Calculated properties

[DD-RSH-CAM] hawleyite (cadmium sulphide), Rh dopant on a Cd site (RhCd): nearest-neighbor Rh-S distance (charge state +2) = 2.25 angstrom, magnitude of the Rh displacement from its lattice site for defect charge +2 = 0.08 angstrom, nearest-neighbor Rh-S distance (charge state +1) = 2.31 angstrom, magnitude of the Rh displacement from its lattice site for defect charge +1 = 0.02 angstrom, nearest-neighbor Rh-S distance (charge state 0) = 2.46 angstrom, magnitude of the Rh displacement from its lattice site for defect charge 0 = 0.03 angstrom